Computed values

## monoclinic hafnium dioxide (P21/c), Mo_Hf, charge +1, spin 1/2, about C1 symmetry, nucleus: O with 1 Mo at 1.89 Å and 2 Hf at 2.16 to 2.20 Å, 1.89 Å from the atom with the most spin
DD-PBE0 on HSE06 geometries results
isotropic ¹⁷O hyperfine coupling a: 3.40 MHz
axial ¹⁷O hyperfine coupling b (A∥ = a + 2b): -7.37 MHz
quadrupole coupling eQVzz/h of ¹⁷O: 3.09 MHz
net spin on the atom (in its Voronoi cell): 0.025 electrons

## alpha-quartz silicon dioxide, v_O-Ge_Si associate, charge +1, spin 1/2, about C1 symmetry, nucleus: O with 1 Si at 1.61 Å and 1 Ge at 1.75 Å, 1.75 Å from the atom with the most spin, the highest in isotropic coupling's size of 3 such
r²SCAN on HSE06 geometries results
remark: this charge is never the stable one; in a test radical the isotropic part was over 25% off the all-electron value
isotropic ¹⁷O hyperfine coupling a: -98.8 MHz
axial ¹⁷O hyperfine coupling b (A∥ = a + 2b): -14.6 MHz

## corundum (aluminium oxide), Fe_Al, charge +2, spin 3/2, about C3 symmetry, nucleus: O with 4 Al at 1.84 to 2.00 Å, 3.48 Å from the atom with the most spin, mean of 3 alike
PBEsol on HSE06 geometries results
isotropic ¹⁷O hyperfine coupling a: -0.85 MHz
axial ¹⁷O hyperfine coupling b (A∥ = a + 2b): -1.20 MHz
quadrupole coupling eQVzz/h of ¹⁷O: 1.94 MHz
net spin on the atom (in its Voronoi cell): 0.018 electrons